First-principles data

With r²SCAN, we obtain for Y2PdPtIn4 (space group Amm2) an Im ε_inter at ħω = 3 eV of 12 and an Im ε_inter at ħω = 5 eV of 7.2.
Calculations on Ca2PtZn3 (space group P63/mmc) with r²SCAN yield an Im ε_inter at ħω = 3 eV of 8.3 and an Im ε_inter at ħω = 5 eV of 5.4.
Calculations on V4SiC2S (space group P-6m2) with r²SCAN yield an Im ε_inter at ħω = 0.5 eV of 70, an Im ε_inter at ħω = 0.75 eV of 43, an Im ε_inter at ħω = 1 eV of 53, an Im ε_inter at ħω = 1.25 eV of 45, an Im ε_inter at ħω = 1.5 eV of 25 and an Im ε_inter at ħω = 2 eV of 18.
Calculations on LaNiAuAl5 (space group Imm2) with r²SCAN yield an Im ε_inter at ħω = 0.5 eV of 27, an Im ε_inter at ħω = 0.75 eV of 21, an Im ε_inter at ħω = 1 eV of 23, an Im ε_inter at ħω = 1.25 eV of 25, an Im ε_inter at ħω = 1.5 eV of 26 and an Im ε_inter at ħω = 2 eV of 29.
Calculations on SrMnFeC2 (space group I-4m2) with r²SCAN yield an Im ε_inter at ħω = 0.5 eV of 21, an Im ε_inter at ħω = 0.75 eV of 26, an Im ε_inter at ħω = 1 eV of 15, an Im ε_inter at ħω = 1.25 eV of 13, an Im ε_inter at ħω = 1.5 eV of 16 and an Im ε_inter at ħω = 2 eV of 14.
Calculations on Ca6IrTe2 (space group P-62m) with r²SCAN+rVV10 yield an Im ε_inter at ħω = 0.5 eV of 22, an Im ε_inter at ħω = 0.75 eV of 27, an Im ε_inter at ħω = 1 eV of 15, an Im ε_inter at ħω = 1.25 eV of 22, an Im ε_inter at ħω = 1.5 eV of 16 and an Im ε_inter at ħω = 2 eV of 9.0.
With r²SCAN, we obtain for Li2La3Pb4 (space group C2/m) an Im ε_inter at ħω = 3 eV of 15 and an Im ε_inter at ħω = 5 eV of 6.1.
Calculations on Sr2Au3Ga4Sn (space group P-4m2) with r²SCAN yield an Im ε_inter at ħω = 0.5 eV of 69, an Im ε_inter at ħω = 0.75 eV of 52, an Im ε_inter at ħω = 1 eV of 31, an Im ε_inter at ħω = 1.25 eV of 23, an Im ε_inter at ħω = 1.5 eV of 21 and an Im ε_inter at ħω = 2 eV of 19.